crystal, system, method, remark, "log10 of the rate constant of crossing the barrier in s⁻¹ (from the adsorbed state, 400 °C)"
"alpha-cristobalite SiO2 (101) surface, single silanol coverage 4.9 /nm²", "reaction O-Ni(acac)* + H2S → O-Ni(SH)* + Hacac (co-reactant's ligand exchange; following O-H* + Ni(acac)2 → O-Ni(acac)* + Hacac; the grafted Ni is bonded to one O and one OH of the surface), surface cell area 1.63 nm²", transition-state theory on rev-vdW-DF2//r2SCAN+rVV10, r2SCAN+rVV10 missed its lab check on barriers; the products lie above the transition state, 11.3